DFT (r2SCAN) predicts that HfVB₂ (P4/mmm) has a density of states within about 0.2 eV of the Fermi energy of 0.355 states/eV per atom, a mean magnitude of the group velocity on the Fermi surface of 6.643 10⁵ m/s, a Voigt–Reuss–Hill shear modulus of 119.1 GPa, a Young's modulus (Voigt–Reuss–Hill average) of 296.1 GPa, an elastic constant C11 of 339.6 GPa and an elastic constant C12 of 165.4 GPa.